First-principles data

Formula  Case  Theory  Minimum bond distance r_min(Cu–Cu) [angstrom]  Longest Cu–Cu bond length [angstrom]  Surface–adsorbate Cu–Sb bond length [angstrom]
bare Cu(111)  surface Cu atom (bonded to 9 Cu, and to Sb of the adsorbate; level with the adsorbate-free surface's top heavy atom; one of 3 alike) beside intact adsorbed SbMe3, coverage 1.14 per nm²  r²SCAN+rVV10  2.49  2.54  2.72